non-crystalline In–Ga–Zn oxide with [In]:[Ga]:[Zn] = 1:3:2, Zn atom (neighbours O at 2.02, 2.08, 2.19 and 2.40 Å; H at 1.58 Å; nearest metal Zn at 2.81 Å; 1.58 Å from the defect) at interstitial H (charge -1; as H on metal; nearest metals Zn at 1.6 Å, Ga at 2.2 Å, Zn at 2.7 Å, Ga at 2.9 Å and In at 3.0 Å) by r2SCAN (remark: such values missed their lab check; a learned potential made the glass; usually not the lowest form at this charge) => QCC C_Q for Zn-67 -34.7 MHz, quadrupole asymmetry parameter η 0.82
Si(001)-2×1 with adsorbed H on all spectator sites, band of the rock of SiH3 bonded to Ge (2 modes per cell) at the reacting site after the step SiH3Cl(g) → SiH3* + Cl* (at the two atoms of one dimer (bare Ge and bare Ge)), cell area 2.4 nm² by r²SCAN+rVV10 (remark: the product may have lower forms) => lowest harmonic normal-mode frequency within the band 508 cm-1, harmonic vibrational frequency of the band's highest mode 517 cm-1
dried amorphous SiO2, with strained, exposed Si and 1.4 free OH per nm², C atom (in C5H13AlO; bonded to H, O and 2 C) of reacted AlMe2(OiPr) (inserted into a surface Si-O bond), coverage 0.69 per nm² by r²SCAN ΔSCF on r²SCAN+rVV10 geometries (remark: not checked against measurements; one small patch, and a learned potential made the glass; the surface is metastable, as it has a lower form; other products may be lower) => C 1s core-level shift with respect to C bound to H, O and 2 C in gas-phase dimethylaluminum isopropoxide 1.32 eV, initial-state part of the C 1s shift (relative to C bonded to H, O and 2 C in gaseous AlMe2(OiPr)) 2.02 eV, final-state (screening) part of the C 1s shift (relative to C bonded to H, O and 2 C in gaseous AlMe2(OiPr)) -0.70 eV
β-gallium oxide [#12], C–C complex (CO–CO), charge -1, spin 1/2, on the O site with 3 Ga at a mean 1.87 Å and the O site with 3 Ga at a mean 1.87 Å, about C2h symmetry, nucleus: C with 1 C at 1.47 Å and 3 Ga at 1.99 Å, part of the defect and with the most spin, mean of 2 alike by r²SCAN on HSE06 geometries (remark: in a test radical the isotropic part was over 25% off the all-electron value) => A_iso(¹³C) 34.0 MHz, dipolar ¹³C hyperfine coupling constant T (A∥ = a_iso + 2T) 28.1 MHz
amorphous InGaZnO4, H atom (of a hydroxyl; nearest O at 0.969 and 2.18 Å; its O has Ga at 1.95 Å (which has 4 O), In at 2.24 Å (6 O), In at 2.57 Å (5 O)) at interstitial H (charge +1; as a hydroxyl; nearest metals Ga at 2.5 Å, In at 2.6 Å, In at 2.8 Å, Zn at 2.8 Å and Ga at 2.8 Å) by r2SCAN (remark: such values missed their lab check, which had only other elements; a learned potential made the glass) => C_Q (e²qQ/h) of ²H 0.289 MHz, quadrupole asymmetry parameter η 0.03
polar orthorhombic HfO₂ (space group Pca2₁), (101) thin film, -2% biaxial misfit strain, collective polarization reversal with O²⁻ moving across the cation layers, via space group Pbcm by r²SCAN+rVV10 => average anion displacement relative to the cations 0.662 angstrom, effective anion charge averaged over the switching path -2.03 e
W adatom on bare MgO(100) by HSE06//r²SCAN+rVV10 (remark: the same calculation in r2SCAN+rVV10 missed its lab check on barriers; assumes that the spin changes freely along the path) => adatom migration barrier for hopping in the most favorable direction 0.822 eV
atomic S adsorbed on the clean TiN(100) surface, at an adsorbate coverage of 0.86 per square nanometre by vdW-DF2 (remark: the same calculation in r2SCAN+rVV10 missed its lab check; a bond of the surface opens) => E_ads (negative for stable adsorption) -4.00 eV
aqueous cleavage of the Si-C bond of Si(OH)3-CH=CH2 (a cluster model of a low-k film, as made or after a plasma) by F⁻, 3 extra explicit H2O, [etchant] = 1 M, associative pathway by ωB97M-V/C-PCM//B3LYP-D4 (remark: this method missed its lab check) => complexation free energy at 25 °C (reactant complex minus separated reactants) 8.4 kJ mol⁻¹, Gibbs free energy of the first transition state (Si-F bond formation) relative to the separated reactants at 25 °C 48.9 kJ mol⁻¹, G(adduct intermediate) − G(separated reactants) at 25 °C 32.5 kJ mol⁻¹, relative Gibbs energy of TS2 at 25 °C (Si-C cleavage and 2 H transfers, separated reactants = 0) 133.7 kJ mol⁻¹, ΔG of the product complex vs. separated reactants (25 °C) -62.6 kJ mol⁻¹
neutral Na atom interacting with a neutral Ta atom in vacuum, lowest-energy state found, with respect to the isolated atoms by scalar-relativistic r²SCAN (remark: not checked against measurements; lacks spin-orbit coupling, which matters here) => interaction energy at a separation of 1.5 Å 12.02 eV, interaction energy at a separation of 1.6 Å 8.212 eV, interaction energy at a separation of 1.8 Å 4.015 eV, interaction energy at a separation of 2 Å 1.960 eV, interaction energy at a separation of 2.2 Å 0.628 eV, interaction energy at a separation of 2.4 Å -0.123 eV
P(CH₃)₃(ads) on Al-terminated CuAl₂(001), θ phase by RPBE//rev-vdW-DF2 (remark: the same calculation in rev-vdW-DF2 missed its lab check on binding energies) => harmonic-oscillator adsorption free energy at 10 Pa, 200 °C 0.73 eV, harmonic-oscillator adsorption free energy at 10 Pa, 300 °C 0.97 eV, harmonic-oscillator adsorption free energy at 10 Pa, 400 °C 1.21 eV
rock-salt lutetium bismuthide [#225], structure optimized with r2SCAN by PBEsol + Boltzmann transport with a constant mean free path (remark: the same calculation in r2SCAN missed its lab check; without dispersion, so weakly bound layers or chains may lie too far apart; the mean Hall coefficient's sign depends on the scattering that is assumed) => normal Hall coefficient at 295 K (low field, negative for n-type conduction) -6.70 ×10⁻¹⁰ m³/C
wurtzite gallium nitride, P–B complex (PN–BGa), charge 0, atom: Ga with 3 N at 1.93 to 1.94 Å and 1 P at 2.23 Å, 2.2 Å from the defect by HSE06 ΔSCF on r²SCAN geometries (remark: such values missed their lab check, which had only other elements) => ΔEB(Ga 2p) relative to the perfect crystal -0.19 eV
CH₂CH₂CH₂CH₂CH ring adsorbed on the silicon-terminated (210) face of HfSi (axes ordered b < c < a) by optB88-vdW//rev-vdW-DF2 (remark: the same calculation in rev-vdW-DF2 missed its lab check) => E_f (vs. CH₄(g), H₂(g)) 3.61 eV
bare C54-TiSi2(001), reaction [C4H9S]* + MoCl5 → Cl* + [C4H9S]MoCl4 at a full inhibitor layer of butanethiol (bound by BuSH → C4H9S* + H*; 5.1 per nm²), less one molecule per cell,, 1.57 nm² cell, gas at 10 Pa by transition-state theory on r²SCAN+rVV10 (remark: not checked against measurements; no saddle was found; the products lie above the transition state; the slab has a lower form; with estimated vibrations) => log10 of the fraction of impinging molecules that react at 400 °C -0.1
HI adsorbed on bare Cu(111), coverage 1.14 per nm², intact by rev-vdW-DF2 (remark: the same calculation in r2SCAN+rVV10 missed its lab check; at best metastable, as a reacted form is lower in r2SCAN+rVV10) => E_ads (negative for stable adsorption) -0.33 eV
interstitial H in amorphous In-Ga-Zn oxide (In:Ga:Zn = 2:3:1), mean over sites by DD-PBE0 + transition-state theory with r²SCAN prefactors (remark: a learned potential made the glass; not checked against measurements; in r2SCAN it would probably ionise first at some sites) => common logarithm of the jump frequency in s⁻¹ for the lowest-barrier H migration step among metal cations, charge state -1, at 100 °C 0.5, common logarithm of the jump frequency in s⁻¹ for the lowest-barrier H migration step among metal cations, charge state -1, at 250 °C 4.1, common logarithm of the jump frequency in s⁻¹ for the lowest-barrier H migration step among metal cations, charge state -1, at 400 °C 6.2
non-crystalline In–Ga–Zn oxide with [In]:[Ga]:[Zn] = 4:2:3, O atom (bonded to 1 In, 1 Ga and 2 Zn; 2.94 Å from the defect) at an O vacancy holding one H (charge +1; as H on metal; the missing O was bonded to 3 In; nearest metals In at 2.0 Å, In at 2.2 Å, In at 2.2 Å, Ga at 3.0 Å and Zn at 3.1 Å) by r2SCAN (remark: such values missed their lab check; a learned potential made the glass) => ¹⁷O QCC (C_Q) 3.23 MHz, quadrupole asymmetry parameter η 0.34
clean Ge(001)-(2×1), reaction GeH4(g) → GeH3* + H* (dissociative adsorption) at the two atoms of one dimer (bare Ge and bare Ge), 2.56 nm² surface cell by RPBE//r²SCAN+rVV10 (remark: not checked against measurements) => ΔE_ads before reaction (negative if bound) 0.17 eV, energy of the product relative to the separated reactants -0.94 eV
the gas-phase dissociation AlH(NH2) → AlH + NH2 by r²SCAN-D4//ωB97X-D3(BJ) (remark: not checked against measurements) => bond dissociation energy at 0 K 3.26 eV
HfO₂/SiO₂/(110) Si heterostructure, Si atom (bonded to 3 Si at 2.28 to 2.31 Å; 0.0 Å from the defect's centre; 1.2 Å into the Si from the Si/SiO2 interface at the channel's lower face) at a Si dangling bond (backed by three Si, a centre of the Pb family) (charge +1; 1.2 Å into the Si from the Si/SiO2 interface at the channel's lower face) in a stack by HSE06 (remark: one small model of the interface) => ground-state IAO charge of Si 0.16 e
decomposition of chemisorbed or physisorbed SiClI to surface-bound SiCl and I on Co/Si-terminated CoSi(100) by RPBE//rev-vdW-DF2 (remark: not checked against measurements) => reaction energy at infinite separation of the adsorbed species 0.00 eV
gas-phase reaction AlMe2Cl(NH3) → AlMe2Cl + NH3 by CCSD(T)//PBE0-D3(BJ) => ΔH_diss(298 K) of the bond 113.5 kJ mol⁻¹
V_N at a (101̄0) 180° domain wall in wurtzite AlN, zigzag inversion domain wall IDB*, defect charge +3, one defect in every 93 Å² of wall plane by r²SCAN on r²SCAN+rVV10 geometries (remark: not checked against measurements; uncorrected for its images' field, which can attract the wall) => defect–domain-wall binding energy (positive = attractive) 0.531 eV, magnitude of ΔE between the domains on either side of the wall 0.000 eV